Calculations on Fe2CoPt (Immm, #71) with LDA yield a near-Fermi-level density of states (DOS, window half-width ≈ 0.2 eV) of 1.098 states/eV per atom, an average Fermi velocity of 2.667 10⁵ m/s, a spin polarization around the Fermi energy of -66.98 % and a largest single-site spin moment (m_max) of 2.712 Bohr magnetons.

With r2SCAN, we obtain for NiCu (I41/amd) (+2.25% biaxial strain in the (001) plane) a density of states at the Fermi energy of 0.992 states/eV per atom and an average Fermi velocity of 1.943 10⁵ m/s.

Calculations on Cs2TlBiF6 (Fm-3m) with LDA (remark: without LO-TO splitting) yield a highest-frequency Γ mode without LO–TO splitting of 470 cm^-1.

With r2SCAN, we obtain for RhAuSn2 (P-3m1, #164) a formation energy per atom of -0.34 eV/atom.

With WC, we obtain for GeSiO4 (P63, #173) (under 12 GPa pressure) a directional harmonic mean hole mass ⟨1/m_h*⟩⁻¹ of 1.845 m_0.

Calculations on NaAuBr3 (C2/m, #12) (+2.25% [001]/[010] shear strain) with HSE06 (remark: doubtful: the step to a band edge, which was taken from another method's bands, may not hold here) yield a calculated E_g^dir of 0.828 eV.

Experiment gives unstrained TiCo2Al (Fm-3m) a saturation moment per atom of 0.177 μB (at 4.2 or 5 K). With RPBE, we obtain for TiCo2Al (P4/mmm) (-3% uniaxial strain along [001]) a magnetic moment per atom of 0.24 μ_B/atom.

In experiments on unstrained Pd3As (Fe3P type, I-4), a = 9.974, c = 4.822 Å (powder X-ray diffraction). In experiments on unstrained Pd3As (tetragonal, I-4), the density is 10.88 g/cm³ (synthetic). Calculations on Pd3As (I-4) (-1% biaxial strain in the (001) plane) with r2SCAN yield a unit cell dimension a of 9.973 Å, a length of lattice vector c of 4.916 Å, a volumetric mass density of 10.71 g/cc, a mean distance to the closest neighbouring atom of 2.493 Å, a minimum first-shell coordination distance d_min of As of 2.463 Å and a maximum first-shell bond length around arsenic of 2.656 Å.